compound & symmetry & case & method & remark & result \\
\hline
Cu7Co(010) surface & P21/m, monoclinic & 3.7 Å film & HSEsol & doubtful: it includes the strain energy of another functional's geometry & γ_surf 1.77 J/m^2 \\
Nb2TiC(10-10) surface & P63/mmc, hexagonal & 10.6 Å film & r2SCAN+SOC & - & work function Φ 3.40 eV \\
ordered Sc4.5Al1.5N & P-3m1, trigonal & neutral V_N, 28-atom cell & r2SCAN+rVV10 & - & average DOS within approximately ±0.4 eV of the Fermi level 0.851 states/eV per atom \\
Fe2Co3Si3 & Amm2 & - & LDA & - & net magnetization 0.13 μB/atom \\